formula; symmetry; system; method; remark; result
Si; Fd-3m; Fe on an interstitial site at the Frank sessile partial dislocation of interstitial type, Burgers vector 1/3⟨111⟩, line along ⟨110⟩, fault plane (111), core structure: 5/7 ring, with every atom fourfold, one defect per 15.4 Å of line; HSE06 on r2SCAN geometries; the same calculation in r2SCAN missed its lab check; "defect–dislocation binding energy at EF = EV + 0.19 eV, positive for attraction 0.51 eV; defect–dislocation binding energy at EF = EV + 0.8 eV, positive for attraction 0.46 eV"
CSi; P63mc; V_C at the C core of the basal-plane 90° Shockley partial, 4H polytype, Burgers vector 1/3⟨1-100⟩, line along ⟨11-20⟩, glide plane (0001), core structure: glide set, with the double-period reconstruction, one defect per 12.3 Å of line; dielectric-dependent r2SCAN hybrid on r2SCAN geometries; the same calculation in r2SCAN missed its lab check in Si; binding energy to the dislocation (positive = attractive) for a mid-gap Fermi level, charge state 0 at the core and +2 in the bulk 3.57 eV
Rh; Fm-3m; Ru on Rh's site at the 1/2⟨110⟩ edge dislocation, Burgers vector 1/2⟨110⟩, line along ⟨112⟩, glide plane (111), one defect per 9.3 Å of line; RPBE on PBEsol geometries; "the same calculation in r2SCAN missed its lab check in other metals; only the best place tried, as it's hardly bound or is repelled"; dislocation binding energy Eb (Eb > 0 means attraction) 0.02 eV
W; Im-3m; substitutional Bi on the W site at the 1/2⟨111⟩ 71° mixed dislocation, Burgers vector b = 1/2⟨111⟩, ξ = ⟨111⟩, glide on (110), linear defect density of 1 per 8.2 Å; PBEsol; the same calculation in r2SCAN missed its lab check; dislocation binding energy Eb (Eb > 0 means attraction) 2.04 eV
Mo; Im-3m; Mo-site Sc impurity at the edge dislocation (b = 1/2⟨111⟩), Burgers vector b = 1/2⟨111⟩, ξ = ⟨112⟩, glide on (110), linear defect density of 1 per 7.7 Å; PBEsol; the same calculation in r2SCAN missed its lab check in other metals; dislocation binding energy Eb (Eb > 0 means attraction) 0.81 eV
Cu; Fm-3m; Cu-site Sc impurity at the edge dislocation (b = 1/2⟨110⟩), Burgers vector b = 1/2⟨110⟩, ξ = ⟨112⟩, glide on (111), linear defect density of 1 per 8.7 Å; RPBE on PBEsol geometries; the same calculation in r2SCAN missed its lab check; dislocation binding energy Eb (Eb > 0 means attraction) 0.43 eV
GaN; P63mc; N-site S at an a-type TED, Burgers vector 1/3⟨11-20⟩, line along [0001], glide plane (1-100), core structure: 5/7 ring, one defect per 10.4 Å of line; r²SCAN; this method missed its lab check in Si; "defect–dislocation binding energy at EF = EV + 1.14 eV, positive for attraction 1.67 eV; defect–dislocation binding energy at EF = EV + 1.99 eV, positive for attraction 1.67 eV"
AlN; P63mc; Al-site Mg at a c-type TSD, pure screw, b = [0001] along its own line, minimum-energy core found, single defect in a cell 10.0 Å long along the line; HSE06 on r2SCAN geometries; the same calculation in r2SCAN missed its lab check in Si; "defect–dislocation binding energy at EF = EV + 1.8 eV, positive for attraction 2.19 eV; defect–dislocation binding energy at EF = EV + 3.94 eV, positive for attraction 1.91 eV"
AsGa; F-43m; Cu_Ga at the Ga core of the 90° Shockley partial dislocation, Burgers vector 1/6⟨112⟩, line along ⟨110⟩, glide plane (111), core structure: glide set, with the double-period reconstruction, one defect per 16.0 Å of line; r²SCAN; this method missed its lab check in Si; "defect–dislocation binding energy at EF = EV + 0.21 eV, positive for attraction 1.29 eV; defect–dislocation binding energy at EF = EV + 0.82 eV, positive for attraction 0.02 eV"
Fe; Im-3m; hydrogen interstitial at a screw dislocation with Burgers vector b = 1/2⟨111⟩, b = 1/2⟨111⟩, line direction ⟨111⟩, defect spacing of 7.4 Å along the line; r2SCAN on RPBE geometries; "this method missed its lab check; functionals differ widely in iron"; dislocation binding energy Eb (Eb > 0 means attraction) 0.10 eV
Ta; Im-3m; Ta-site Ru impurity at the edge dislocation (b = 1/2⟨111⟩), Burgers vector b = 1/2⟨111⟩, ξ = ⟨112⟩, glide on (110), linear defect density of 1 per 8.0 Å; r2SCAN on PBEsol geometries; this method missed its lab check; dislocation binding energy Eb (Eb > 0 means attraction) 0.24 eV
Al; Fm-3m; Al-site Cr impurity at the edge dislocation (b = 1/2⟨110⟩), Burgers vector b = 1/2⟨110⟩, ξ = ⟨112⟩, glide on (111), linear defect density of 1 per 9.8 Å; r2SCAN on PBEsol geometries; "this method missed its lab check; relaxed with another moment than this method's"; dislocation binding energy Eb (Eb > 0 means attraction) -0.01 eV
Ge; Fd-3m; tin replacing germanium at the Shockley partial of 30° character, Burgers vector 1/6⟨112⟩, line along ⟨110⟩, glide plane (111), core structure: glide set, with its core atoms paired along the line, one defect per 16.1 Å of line; r²SCAN; this method missed its lab check in Si; "defect–dislocation binding energy at EF = EV + 0.09 eV, positive for attraction 0.24 eV; defect–dislocation binding energy at EF = EV + 0.23 eV, positive for attraction 0.24 eV"
Ru; P63/mmc; manganese solute on a ruthenium site at an edge ⟨a⟩ dislocation on the basal plane, b = 1/3⟨11-20⟩, line direction ⟨1-100⟩, slip plane (0001), one defect per 9.3 Å of dislocation line; PBEsol; the same calculation in r2SCAN missed its lab check in other metals; dislocation binding energy Eb (Eb > 0 means attraction) 0.47 eV
Ti; P63/mmc; V on Ti's site at the prismatic ⟨a⟩ edge dislocation, Burgers vector 1/3⟨11-20⟩, line along [0001], glide plane (1-100), one defect per 9.2 Å of line; PBEsol; the same calculation in r2SCAN missed its lab check in other metals; dislocation binding energy Eb (Eb > 0 means attraction) 0.38 eV
Ir; Fm-3m; nitrogen interstitial at the 60-degree dislocation with a 1/2⟨110⟩ Burgers vector, Burgers vector b = 1/2⟨110⟩, ξ = ⟨110⟩, glide on (111), linear defect density of 1 per 8.1 Å; PBEsol; the same calculation in r2SCAN missed its lab check in other metals; dislocation binding energy Eb (Eb > 0 means attraction) 1.76 eV
Ni; Fm-3m; Ni-site Y impurity at the edge dislocation (b = 1/2⟨110⟩), Burgers vector b = 1/2⟨110⟩, ξ = ⟨112⟩, glide on (111), linear defect density of 1 per 8.7 Å; RPBE; the same calculation in r2SCAN missed its lab check; dislocation binding energy Eb (Eb > 0 means attraction) 1.48 eV